Calculated properties

[DFT-LDA] rock salt GaN with P on 2.08% of the anion sites, stress-free, Ga48PN47 cell (remark: the same calculation in HSE06 missed its lab check): calculated band-gap energy (counting any defect levels) = 0.12 eV
[DFT (r2SCAN)] amorphous oxide with a metal composition of In:Ga:Zn = 3:1:2, Zn atom (bonded to 4 O; 3.98 Å from the defect) at interstitial H (charge -1; as a hydroxyl; nearest metals Zn at 2.6 Å, In at 2.8 Å, Ga at 2.8 Å, In at 2.8 Å and Zn at 2.9 Å) (remark: not checked against measurements; a learned potential made the glass; it may ionize in a larger cell; metals trap two of the electrons, and in HSE06 such forms are almost never as stable as charge +1; without the cell's charged background, about 0.2 eV higher per unit of positive charge; with the core hole its sign may differ): initial-state chemical shift of the Zn 1s binding energy from its mean in the defect-free film = 0.07 eV, initial-state ΔBE(Zn 1s) vs. the same atom without the defect = 0.04 eV
[RPBE on r²SCAN geometries] WC (P-6m2), Fe migration by the vacancy mechanism, on W's site, paired with a vacancy of W (remark: the same calculation in r2SCAN missed its lab check): diffusion activation energy at constant vacancy concentration = 3.37 eV
[a mean-field microkinetic model on rev-vdW-DF2 (worse than guessing on published processes)] thermal Ir ALD on Ir(100) with [Ir(hfac)(CO)2] as precursor and H2 as co-reactant, doses: 10 Pa for 2 s then 100 Pa for 10 s, with 5 s purges, hfac: hexafluoroacetylacetonate (remark: this model missed its lab check; the model has no sink for the precursor's carbon, so any that stays limits growth; self-limited growth): net per-cycle Ir growth at 300 °C = 0.45 atoms/nm², net per-cycle Ir growth at 400 °C = 0.91 atoms/nm²
[rev-vdW-DF2] Co(CO)3(NO)* ⟶ Co(CO)3* + NO* on Co/Si-terminated CoSi(100) with a CH3 areal density of 5.1 per nm², periodic surface cell of 1.17 square nanometres (remark: this method missed its lab check on clean surfaces' barriers; the surface itself rearranges; the layer rearranges into a higher form than its reference, and a lower one may exist; an adsorbed state may be short-lived; the barrier may be too high, as the path starts above the reactants' lowest state; the saddle has no imaginary mode on a rigid slab; further bonds break past the saddle): barrier height from the adsorbed reactant to the transition state = 0.45 eV
[r²SCAN+rVV10] Au(111) with 0.9 F per nm² on its terrace, etch step *AuF + *F → AuF2(g) (the Au is an adatom, and takes F from the terrace), 1.16 nm² cell (remark: not checked against measurements): activation energy = 0.30 eV, reverse reaction barrier with the products still adsorbed = 0.75 eV
[ωB97M-V/SMD//B3LYP-D4 with no outer waters] aqueous conversion of [Ru(C10H12N2O8)(OH)]²⁻ (octahedral, doublet, ligand bound by 2 amine N and 3 carboxyl O) to [Ru(C10H12N2O8)(OH)(H2O)]²⁻ (octahedral, doublet, ligand bound by 2 amine N and 2 carboxyl O), balanced by liquid water; ligand, in any protonation state: ethylenediaminetetraacetate (remark: not checked against measurements): ΔG°(25 °C) = 18.9 kJ/mol
[RPBE-D3//r²SCAN+rVV10] CoCp2 adsorbed on bare hexagonal La2O3(0001), coverage 0.83 per nm², intact (remark: not checked against measurements): E_ad (negative values indicate attraction to the surface) = -0.60 eV
[r²SCAN-D4/SMD//B3LYP-D4] Si-Ge bond-breaking step in wet etching of SiGe (modeled by the Si(GeH3)(OH)2-GeH3 cluster) by liquid water, no added explicit water, 1 mol L⁻¹ etchant, direct reaction path bypassing any adduct (remark: this method missed its lab check; ωB97M-V's barriers for Ge and SiGe are far above those from measured etch rates): ΔG‡ at 25 °C (maximum rise in G from the reactants or any prior minimum) = 123.1 kJ/mol, log10 of the per-bond transition state theory rate in s⁻¹ at 25 °C in pure H2O = -8.8
[HSE06 on r²SCAN geometries] interstitial Ti in amorphous HfAl2O5, charge state 0, averaged over cells (remark: not checked against measurements; a learned potential made the glass; an electronic state is unsure; a lower path may be missing; charge or spin leaves the guest in some cells): energy barrier to migrate 10 Å from the most stable site = 3.07 eV
[PBEsol ΔSCF on r²SCAN+rVV10 geometries] hydroxylated α-cristobalite SiO2(101) (single silanols, 4.9 OH/nm²), O atom (in C4H10AlO3; bonded to 2 O) of the adsorbed product of the step O-AlEt2* + O3 → O-AlEt(CH2CH2-OOOH)* (earlier: AlEt3 monomer binds at O-H and loses Et as C2H6), coverage = 0.61/nm2 (remark: its lab check passed, but had no case like this; the product may have lower forms; less sure, as electrons probably drifted into a level that the hole pulls down): E_B(O 1s) (adsorbate-free surface E_vac = 0, calibrated to one experimental line) = 540.01 eV, O 1s core-level shift with respect to the substrate line = 2.07 eV
[ωB97X-D3(BJ)] gas-phase protolysis Ti(CH3)(NH2)Cp2 + NH3 → Ti(NH2)2Cp2 + CH4: singlet TS entropy relative to isolated reactants (T = 298 K, p = 1 bar) = -146.7 J/(mol K), ΔZPE‡ (singlet, relative to separated reactants) = -2.9 kJ/mol
[r²SCAN on r²SCAN+rVV10 geometries] bare, unpassivated (-111) surface of the monoclinic polymorph of ZrO2, surface Zr atom (bonded to 7 O, and to S of the adsorbate; 1.5 Å below the adsorbate-free surface's top heavy atom) beside reacted MeSH (split into CH3S (on Zr) and H (on O)), coverage = 0.75/nm2 (remark: other products may be lower): Q_Bader of Zr (ground state) = 2.64 e, Zr Bader charge (core-hole state, incl. hole charge) = 2.65 e
[r²SCAN+rVV10] clean InSb (110), reaction PH2C(CH3)3(g) → PHC(CH3)3* + H* (dissociative adsorption; PHC(CH3)3 goes to the In atom and H to the Sb atom) at two bonded surface atoms (bare In and bare Sb), 1.80 nm² simulation cell (remark: this method missed its lab check on barriers): activation energy from the adsorbed state = 1.61 eV, apparent barrier referenced to separated reactants = 0.56 eV, backward reaction barrier = 0.85 eV
[hybrid DFT (HSE06)] cubic yttrium oxide (Ia-3, No. 206), H at an interstitial site neighboring a F-on-O substitution, charge -1, spin 1/2, about C1 symmetry, nucleus: Y with 5 O at 2.20 to 2.34 Å and 1 F at 2.35 Å, with the most spin: spin-up minus spin-down electron count in the atom's Voronoi cell = 0.202 electrons, spin-up minus spin-down s occupation in the atom's PAW sphere = 0.013 electrons, PAW-sphere p spin population of the atom = 0.024 electrons, atomic d spin population ρ_d (PAW sphere) = 0.107 electrons, f-projected spin magnetization within the atom's PAW sphere = 0.003 electrons
[HSE06 on r²SCAN geometries] interstitial Ag in PSG, P/Si = 0.125, charge -1, Fermi level at the gap centre, ⟨lowest-energy site⟩ averaged over the simulation cells (remark: not checked against measurements; the glass is a bond-switching model): E_sol vs. isolated Ag atom = 1.50 eV